At the DFT (PBEsol) level, cubic niobium(III) nitride (Fm$\bar{3}$m) (in tension along [111], other stresses relaxed) (remark: in r2SCAN the structure is unstable, or nearly so, even before it's strained) shows a tensile stress (true) at 57.5% extension of 100.5 GPa and a tensile stress (true) at 60% extension of 98.4 GPa. At the DFT (PBEsol) level, Mo (Im-3m) (in tension along [210], other stresses relaxed) shows a tensile stress (true) at 1% extension of 3.31 GPa, a tensile stress (true) at 2.5% extension of 8.00 GPa, a tensile stress (true) at 5% extension of 15.1 GPa, a tensile stress (true) at 7.5% extension of 20.8 GPa, a tensile stress (true) at 10% extension of 24.8 GPa and a tensile stress (true) at 11.2% extension of 25.9 GPa. According to DFT (r2SCAN), an ordered alloy formed by replacing 1 out of every 16 Si atoms with B in elemental silicon (Fd$\bar{3}$m) (neutral Si15B cell of symmetry F-43m, in tension along [111], other stresses relaxed) has a tensile stress (true) at 1% extension of 1.67 GPa, a tensile stress (true) at 2.5% extension of 4.14 GPa, a tensile stress (true) at 5% extension of 8.35 GPa, a tensile stress (true) at 7.5% extension of 12.4 GPa, a tensile stress (true) at 10% extension of 16.0 GPa and a tensile stress (true) at 12.5% extension of 18.9 GPa. According to RPBE, cubic scandium trialuminide (Pm$\bar{3}$m) (L12 structure, in tension along [100], other stresses relaxed) (remark: past the first instability in r2SCAN) has a tensile stress (true) at 30% extension of 16.2 GPa, a tensile stress (true) at 32.5% extension of 16.1 GPa and a tensile stress (true) at 35% extension of 15.8 GPa. At the DFT (PBEsol) level, cubic gallium monoarsenide (F$\bar{4}$3m) (under a constant hydrostatic pressure of 4 GPa, in tension along [100], other stresses relaxed, stress and strain counted from the hydrostatic state) shows a tensile stress (true) at 15% extension of 14.0 GPa, a tensile stress (true) at 17.5% extension of 16.0 GPa, a tensile stress (true) at 20% extension of 17.7 GPa, a tensile stress (true) at 22.5% extension of 18.8 GPa, a tensile stress (true) at 25% extension of 19.8 GPa and a tensile stress (true) at 27.5% extension of 20.2 GPa. At the DFT (r2SCAN) level, Rh (Fm-3m) (in uniaxial strain normal to (100), lateral lattice held) (remark: run without spin, though a magnetic state lies lower at the highest stress; past the first instability in r2SCAN) shows a tensile stress (true) at 12% extension of 35.3 GPa, a tensile stress (true) at 15% extension of 39.3 GPa, a tensile stress (true) at 18% extension of 41.4 GPa, a tensile stress (true) at 21% extension of 42.3 GPa, a tensile stress (true) at 24% extension of 42.4 GPa and a tensile stress (true) at 27% extension of 42.1 GPa. At the DFT (r2SCAN) level, an ordered alloy formed by replacing 1 out of every 8 Al atoms with Mg in aluminium nitride (P6$_3$mc) (wurtzite structure, neutral Al7MgN8 cell of symmetry P3m1, in tension along [0001], other stresses relaxed) shows a tensile stress (true) at 1% extension of 2.72 GPa, a tensile stress (true) at 2.5% extension of 7.19 GPa, a tensile stress (true) at 5% extension of 15.1 GPa, a tensile stress (true) at 7.5% extension of 23.0 GPa, a tensile stress (true) at 10% extension of 30.1 GPa and a tensile stress (true) at 12.5% extension of 35.8 GPa. According to RPBE, tetragonal niobium trialuminide (I4/mmm) (D022 structure, in tension along [110], other stresses relaxed) has a tensile stress (true) at 15% extension of 22.1 GPa, a tensile stress (true) at 17.5% extension of 23.0 GPa, a tensile stress (true) at 20% extension of 23.2 GPa and a tensile stress (true) at 22.5% extension of 22.5 GPa. At the RPBE level, cubic nickel monoaluminide (Pm$\bar{3}$m) (under a constant hydrostatic pressure of 4 GPa, in tension along [100], other stresses relaxed, stress and strain counted from the hydrostatic state) (remark: past the first instability in r2SCAN) shows a tensile stress (true) at 40% extension of 30.1 GPa, a tensile stress (true) at 42.5% extension of 32.6 GPa, a tensile stress (true) at 45% extension of 34.7 GPa, a tensile stress (true) at 47.5% extension of 36.5 GPa, a tensile stress (true) at 50% extension of 38.0 GPa and a tensile stress (true) at 52.5% extension of 39.1 GPa. According to RPBE, monoclinic gallia (C2/m) (β-gallia-type structure, axes b < c < a, β = 104°, in tension along [101], other stresses relaxed) has a tensile stress (true) at 8.8% extension of 7.11 GPa, a tensile stress (true) at 9.1% extension of 7.03 GPa, a tensile stress (true) at 9.4% extension of 6.79 GPa and a tensile stress (true) at 10% extension of 6.03 GPa. At the DFT (r2SCAN) level, trigonal silicon(IV) oxide (P3$_1$21) (α-quartz structure, in tension along [2-1-13], other stresses relaxed) (remark: the indices depend on the axes' setting, which may be turned 180° about c from the usual one) shows a tensile stress (true) at 31.2% extension of 50.4 GPa and a tensile stress (true) at 31.9% extension of 51.0 GPa. At the DFT (PBEsol) level, hexagonal tantalum(III) nitride (P$\bar{6}$m2) (WC-type structure, in tension along [10-10], other stresses relaxed) shows a tensile stress (true) at 15% extension of 62.2 GPa, a tensile stress (true) at 17.5% extension of 66.0 GPa, a tensile stress (true) at 20% extension of 67.1 GPa, a tensile stress (true) at 22.5% extension of 66.3 GPa and a tensile stress (true) at 25% extension of 56.9 GPa. At the DFT (PBEsol) level, tetragonal tungsten silicide (I4/mmm) (C11b structure, under a constant hydrostatic tension of 2 GPa, in tension along [001], other stresses relaxed, stress and strain counted from the hydrostatic state) (remark: past the first instability in r2SCAN) shows a tensile stress (true) at 10% extension of 31.1 GPa, a tensile stress (true) at 12.5% extension of 33.6 GPa, a tensile stress (true) at 15% extension of 34.8 GPa, a tensile stress (true) at 17.5% extension of 35.4 GPa, a tensile stress (true) at 20% extension of 34.6 GPa and a tensile stress (true) at 22.5% extension of 33.5 GPa. According to DFT (PBEsol), cubic iridium (Fm$\bar{3}$m) (in uniaxial strain normal to (111), lateral lattice held) has a tensile stress (true) at 1.2% extension of 8.70 GPa, a tensile stress (true) at 3% extension of 20.0 GPa and a tensile stress (true) at 6% extension of 34.8 GPa. At the DFT (PBEsol) level, cubic carbon (Fd$\bar{3}$m) (under a constant hydrostatic pressure of 4 GPa, in tension along [100], other stresses relaxed, stress and strain counted from the hydrostatic state) (remark: past the first instability in r2SCAN) shows a tensile stress (true) at 32.5% extension of 216.4 GPa, a tensile stress (true) at 35% extension of 220.7 GPa, a tensile stress (true) at 37.5% extension of 222.7 GPa, a tensile stress (true) at 40% extension of 221.2 GPa, a tensile stress (true) at 42.5% extension of 218.9 GPa and a tensile stress (true) at 45% extension of 214.9 GPa. At the DFT (PBEsol) level, cubic titanium(III) nitride (Fm$\bar{3}$m) (in uniaxial strain normal to (111), lateral lattice held) (remark: past the first instability in r2SCAN) shows a tensile stress (true) at 33% extension of 94.5 GPa, a tensile stress (true) at 36% extension of 97.4 GPa, a tensile stress (true) at 39% extension of 99.5 GPa, a tensile stress (true) at 42% extension of 100.7 GPa, a tensile stress (true) at 45% extension of 101.2 GPa and a tensile stress (true) at 48% extension of 100.6 GPa. According to DFT (PBEsol), cubic wolfram (Im$\bar{3}$m) (in tension along [211], other stresses relaxed) has a tensile stress (true) at 1% extension of 3.84 GPa, a tensile stress (true) at 2.5% extension of 9.14 GPa, a tensile stress (true) at 5% extension of 16.6 GPa, a tensile stress (true) at 7.5% extension of 22.6 GPa, a tensile stress (true) at 10% extension of 26.6 GPa and a tensile stress (true) at 12.5% extension of 29.5 GPa. At the DFT (PBEsol) level, cubic strontium titanium oxide (Pm$\bar{3}$m) (cubic perovskite structure, in tension along [111], other stresses relaxed) (remark: in r2SCAN the structure is unstable, or nearly so, even before it's strained) shows a tensile stress (true) at 45% extension of 57.9 GPa, a tensile stress (true) at 47.5% extension of 57.8 GPa, a tensile stress (true) at 50% extension of 57.2 GPa and a tensile stress (true) at 52.5% extension of 56.5 GPa. According to DFT (PBEsol), cubic germanium (Fd$\bar{3}$m) (in uniaxial strain normal to (111), lateral lattice held) has a tensile stress (true) at 18% extension of 13.6 GPa and a tensile stress (true) at 21% extension of 13.3 GPa. At the DFT (r2SCAN) level, cubic copper (Fm$\bar{3}$m) (in uniaxial strain normal to (100), lateral lattice held) shows a tensile stress (true) at 1.2% extension of 2.34 GPa, a tensile stress (true) at 3% extension of 5.59 GPa, a tensile stress (true) at 6% extension of 10.4 GPa, a tensile stress (true) at 9% extension of 14.4 GPa, a tensile stress (true) at 12% extension of 17.7 GPa and a tensile stress (true) at 15% extension of 20.4 GPa. At the DFT (PBEsol) level, cubic elemental tantalum (Im$\bar{3}$m) (in tension along [110], other stresses relaxed) (remark: past the first instability in r2SCAN) shows a tensile stress (true) at 25% extension of 32.5 GPa, a tensile stress (true) at 27.5% extension of 34.0 GPa, a tensile stress (true) at 30% extension of 35.1 GPa, a tensile stress (true) at 32.5% extension of 35.7 GPa, a tensile stress (true) at 35% extension of 36.0 GPa and a tensile stress (true) at 37.5% extension of 35.7 GPa. At the DFT (PBEsol) level, BN (F-43m) (in tension along [110], other stresses relaxed) shows a tensile stress (true) at 1% extension of 8.68 GPa, a tensile stress (true) at 2.5% extension of 20.8 GPa, a tensile stress (true) at 5% extension of 38.4 GPa, a tensile stress (true) at 7.5% extension of 52.9 GPa, a tensile stress (true) at 10% extension of 64.7 GPa and a tensile stress (true) at 12.5% extension of 74.0 GPa. At the DFT (PBEsol) level, cubic indium monophosphide (F$\bar{4}$3m) (under a constant hydrostatic pressure of 4 GPa, in tension along [111], other stresses relaxed, stress and strain counted from the hydrostatic state) shows a tensile stress (true) at 15% extension of 15.4 GPa. According to RPBE, tetragonal tantalum trialuminide (I4/mmm) (D022 structure, in tension along [001], other stresses relaxed) has a tensile stress (true) at 1% extension of 2.45 GPa, a tensile stress (true) at 2.5% extension of 5.95 GPa, a tensile stress (true) at 5% extension of 11.2 GPa, a tensile stress (true) at 7.5% extension of 15.8 GPa, a tensile stress (true) at 10% extension of 19.6 GPa and a tensile stress (true) at 12.5% extension of 22.6 GPa.